r2SCAN+U gives GeV3O9 (Cc) a mean Ge Bader volume of 6.0 Å^3, a mean V Bader volume of 8.0 Å^3 and a mean O Bader volume of 16.8 Å^3.
r²SCAN gives AgBiMoO5 (C2/c, No. 15) a mean Ag Bader volume of 25.4 Å^3, a mean Bi Bader volume of 18.4 Å^3, a mean Mo Bader volume of 11.8 Å^3 and a mean O Bader volume of 18.7 Å^3.
r²SCAN gives Cs2Pt3O8 (C2/m, No. 12) a mean Cs Bader volume of 35.9 Å^3, a mean Pt Bader volume of 12.9 Å^3 and a mean O Bader volume of 13.8 Å^3.
r2SCAN+rVV10 predicts that PuBr3 (C2/m) has a mean Pu Bader volume of 20.5 Å^3 and a mean Br Bader volume of 32.6 Å^3.
r²SCAN predicts that CaAgSn3 (Cmmm, No. 65) has a mean Ca Bader volume of 16.6 Å^3, a mean Ag Bader volume of 24.9 Å^3 and a mean Sn Bader volume of 31.5 Å^3.
r2SCAN+U predicts that VF2 (P42/mnm, No. 136) has a mean V Bader volume of 10.5 Å^3 and a mean F Bader volume of 13.5 Å^3.
r²SCAN predicts that ScW3B4 (Pmm2) has a mean Sc Bader volume of 9.0 Å^3, a mean W Bader volume of 13.9 Å^3 and a mean B Bader volume of 8.9 Å^3.
r²SCAN predicts that Sr3AgGa2 (Cmmm, No. 65) has a mean Sr Bader volume of 21.2 Å^3, a mean Ag Bader volume of 37.1 Å^3 and a mean Ga Bader volume of 37.5 Å^3.
r2SCAN+U predicts that CoPO4·H2O (C2/c) has a mean Co Bader volume of 7.8 Å^3, a mean H Bader volume of 1.4 Å^3, a mean P Bader volume of 2.7 Å^3 and a mean O Bader volume of 14.7 Å^3.
r²SCAN predicts that Sr2Ag4In5 (Immm, No. 71) has a mean Sr Bader volume of 20.1 Å^3, a mean Ag Bader volume of 23.5 Å^3 and a mean In Bader volume of 26.8 Å^3.
r²SCAN gives Sr4Ag2Ga (R-3m, No. 166) a mean Sr Bader volume of 24.3 Å^3, a mean Ag Bader volume of 49.4 Å^3 and a mean Ga Bader volume of 39.3 Å^3.
r²SCAN predicts that Hf3Mn7Fe2 (R-3m, No. 166) has a mean Hf Bader volume of 15.3 Å^3, a mean Mn Bader volume of 14.6 Å^3 and a mean Fe Bader volume of 14.4 Å^3.